Computed values

Calculations on Li6AsBi (P-6m2, #187) with PBEsol yield a volume per atom of 18 Å³ per atom.

With RPA@r²SCAN, we obtain for palladium monoselenide (Fm-3m, #225) a formation energy of -0.2 eV atom⁻¹.

Calculations on MnCo4Te6 (R-3, #148) ((0001)-plane biaxial strain: -3%) with PET-OMat-S (machine-learned potential) (remark: not the ground state) yield a volume per atom of 19 Å³ per atom.

Calculations on C20H10N2 (P-1, #2) (pressurized to 1.5 GPa) with DD-RSH-CAM yield a calculated min. direct gap of 1.923 eV.

Calculations on magnesium dicarbide (P42/mnm, #136) with PBEsol yield a volume per atom of 13 Å³ per atom.

Calculations on Ba2SrSn2O7 (I4/mmm, #139) (pressurized to 15 GPa) with r2SCAN yield a length of lattice vector a of 3.994 angstrom, a c of 20.77 angstrom, a ρ of 7.132 g/cm³, an average nearest-neighbor distance ⟨d_NN⟩ of 2.151 angstrom, a shortest O nearest-neighbour distance of 1.991 angstrom and a maximum distance from O to its first-shell neighbors of 2.040 angstrom.

With PET-OMat-S (machine-learned potential), we obtain for ScRhGeAl4 (P4/mmm, #123) a formation energy of -0.6 eV atom⁻¹.

Calculations on Cu2HgPbS4 (I-42m, #121) with PET-MAD-S 1.6 (machine-learned potential) (remark: without LO-TO splitting) yield an ω_max(Γ) of 297 cm⁻¹.

With SevenNet-l3i5 (machine-learned potential), we obtain for Fe5CoPt6 (Immm, #71) a volume per atom of 14 Å³ per atom.

With PET-OMAD-S (machine-learned potential), we obtain for Pb4Sn2S3Se3 (Cm, #8) a lowest optical-branch frequency at the BZ center (negative for an imaginary mode) of 31.33 cm⁻¹.

Calculations on Nb2WCo5Ni4 (Pmm2) with r2SCAN (remark: doubtful: it includes the strain energy of another functional's geometry) yield a formation energy of -0.1 eV atom⁻¹.

With r2SCAN, we obtain for TaW2Mo3Co7 (R3m, #160) a density of states within about 0.4 eV of the Fermi energy of 1.058 states/eV per atom, a spin polarization P close to the Fermi level of -23.18 % and a largest on-site spin moment of 1.825 μ_B.

Calculations on RhCo5 (C2/m) with SevenNet-l3i5 (machine-learned potential) yield a bulk modulus B of 207 GPa.

With PET-MAD-S 1.6 (machine-learned potential), we obtain for CaAgAsS4 (C2, #5) a formation energy of -0.8 eV atom⁻¹.

With PBEsol, we obtain for 2H-YCuO2 (P63/mmc, #194) ((0001)-plane biaxial strain: -1.5%) (remark: doubtful) an effective mass of electrons of 0.71 m_0.

Calculations on FeCoNi2 (Pmm2, #25) (under +0.75% shear between [001] and [100]) with MACE-MPA-0 (machine-learned potential) yield an energy difference ΔE with respect to the unstrained lattice of 0.256 meV/atom and a shear stress of 0.977 GPa.